Calculations on ZnSe, doped with 10^20.7 cm⁻³ Na, grown at 1000 °C with anion share 1 and 10^−1 bar of hydrogen, annealed at 500 °C with HSE (33% exact exchange) defect and phase energies in mass action yield a thermodynamic supersaturation of 0.795 eV.
With our DFT code (r2SCAN), we obtain for zinc-doped GaAs containing 5 mol% GaP, with a dopant concentration of 10^16.2 cm⁻³, after growth in 10^−2 bar of hydrogen at 700 °C and anion share 0.65 followed by annealing at 500 °C a thermodynamic supersaturation of -1.43 eV.
Calculations on CuGaS2 containing 10^19 Li atoms/cm³, grown at 950 °C, anion richness 1 (0 = anion-poor, 1 = anion-rich) and copper share 1 with VASP (PBEsol) yield a thermodynamic supersaturation of -0.726 eV.
With HSE (33% exact exchange) defect and phase energies with PBEsol corrections in mass action, we obtain for GaAs doped to 10^16.6 cm⁻³ with zinc, grown at 600 °C in 10^−1 bar of hydrogen with the anion chemical potential a fraction 0.5 of the way from the anion-poor to the anion-rich limit, and subsequently annealed at 450 °C a thermodynamic supersaturation of -1.01 eV.
Calculations on CuGaO2, doped with 10^20.3 cm⁻³ Mg, grown at 575 °C with anion share 0.75 and copper share 1 and 10^−1 bar of hydrogen, annealed at 575 °C with our DFT code (r2SCAN) (remark: hydrogen from H2 or its compound with the anion, whichever gives it the lower chemical potential) yield a thermodynamic supersaturation of -0.460 eV.
Calculations on 41% GaAs-alloyed GaP:Be (N_Be = 10^19.12 cm⁻³, T_growth = 920 °C, anion share = 0.55) with HSE (33% exact exchange) defect and phase energies in mass action yield a thermodynamic supersaturation of -0.217 eV.
With HSE (33% exact exchange) defect and phase energies in mass action, we obtain for 48% ZnTe-alloyed MgTe:Li (N_Li = 10^17.3 cm⁻³, T_growth = 600 °C, anion share = 1) a thermodynamic supersaturation of -0.356 eV.
With our DFT code (r2SCAN), we obtain for lithium-doped ZnTe containing 3 mol% MgTe, with a dopant concentration of 10^17.7 cm⁻³, after growth in 10^0 bar of hydrogen at 1000 °C and anion share 0.55 followed by annealing at 450 °C a thermodynamic supersaturation of -0.941 eV.
Calculations on beryllium-doped GaP containing 40 mol% AlP, with a dopant concentration of 10^18.3 cm⁻³, after growth in 10^−1 bar of hydrogen at 1000 °C and anion share 0.5 followed by annealing at 550 °C with HSE (33% exact exchange) defect and phase energies in mass action yield a thermodynamic supersaturation of -0.380 eV.
With HSE (33% exact exchange) defect and phase energies in mass action, we obtain for lithium-doped ZnTe containing 20 mol% MgTe, with a dopant concentration of 10^18 cm⁻³, after growth in 10^−1 bar of hydrogen at 800 °C and anion share 1 followed by annealing at 500 °C a thermodynamic supersaturation of -0.560 eV.
With VASP (PBEsol with hybrid band edges), we obtain for 20% GaP-alloyed GaAs:Mg (N_Mg = 10^18.2 cm⁻³, T_growth = 850 °C, anion share = 0.5) a thermodynamic supersaturation of -0.183 eV.
With VASP (PBEsol), we obtain for CuGaS2–CuGaSe2 alloy (46% CuGaSe2) doped with Zn to 10^20.5 cm⁻³ and grown at 950 °C at anion share 1 and copper share 1 a thermodynamic supersaturation of -0.272 eV.